Calculated properties

Q: What does r2SCAN ΔSCF on r2SCAN+rVV10 geometries give for a surface Ru atom (bonded to 9 Ru, and to S of the adsorbate; 1.2 Å below the adsorbate-free surface's top heavy atom) beside intact adsorbed H2S on 0.25 ML O(hcp)/Ru(0001)-(2×2) (coverage 0.99 × 10¹⁴ cm⁻²)?
A: The Ru 3d5/2 XPS peak position on a Fermi-referenced binding-energy scale calibrated with one measured line is 279.64 eV, the ruthenium 3d5/2 core-electron binding energy shift (ΔCEBE) from the same level in the substrate is -0.35 eV, the initial-state contribution to the Ru 3d5/2 core-level shift relative to the substrate peak is -0.37 eV and the final-state contribution to the Ru 3d5/2 core-level shift relative to the substrate peak is 0.02 eV.